GFN1-xTB (tight binding) run on wurtzite SiGe in P63mc, -2.4% uniaxial strain along [0001] finished: average volume per atom = 22.9 A^3/atom